DFT results

## PbSn2ZnS4 (P2/m)
PET-OMAD-S (machine-learned potential) results
lowest zone-center optical phonon frequency (negative if imaginary): -89.59 1/cm

## NbTiMoCo (P4mm)
PBEsol results
lowest zone-center optical phonon frequency (negative if imaginary): 81.39 1/cm

## CaPd5AlGa (I4mm)
PET-OMat-S (machine-learned potential) results
lowest zone-center optical phonon frequency (negative if imaginary): 87.73 1/cm

## ordered Ga0.8Al0.2As (I-4), (001)-plane biaxial strain: +1.5%, cell clamped out of plane
MACE-MPA-0 (machine-learned potential) results
lowest zone-center optical phonon frequency (negative if imaginary): 84.29 1/cm

## MnCo2In3 (P4/mmm)
MACE-MPA-0 (machine-learned potential) results
lowest zone-center optical phonon frequency (negative if imaginary): 80.49 1/cm

## Zr8Cr (I4/mmm)
PBEsol results
lowest zone-center optical phonon frequency (negative if imaginary): -40.65 1/cm

## Au7Mn2 (P-31m)
PBEsol results
remark: not the ground state
lowest zone-center optical phonon frequency (negative if imaginary): 53.85 1/cm

## SrCu2BiF8 (P-1)
SevenNet-l3i5 (machine-learned potential) results
lowest zone-center optical phonon frequency (negative if imaginary): 48.72 1/cm

## CdSnSeTe, sheet, -1% biaxial strain in its plane
PBEsol results
lowest zone-center optical phonon frequency (negative if imaginary): 13.52 1/cm

## La4Zn4InGa3 (Pm)
PET-OMat-S (machine-learned potential) results
lowest zone-center optical phonon frequency (negative if imaginary): 57.71 1/cm

## Ga6N2P3Sb (Pm)
MACE-MPA-0 (machine-learned potential) results
lowest zone-center optical phonon frequency (negative if imaginary): 47.44 1/cm

## Ni3Li (Pmm2)
LDA results
lowest zone-center optical phonon frequency (negative if imaginary): 132.9 1/cm